Computed values

formula & case & method & remark & total energy minus that of 0.875 rock-salt SrO + 0.125 rock-salt BaO [meV per formula unit] \\
\hline
cell of 16 SrO formula units in the NaCl structure with 2 Ba substituting for Sr & one quasi-random cell, stress-free & r2SCAN+rVV10 & not checked against measurements & 26.4 \\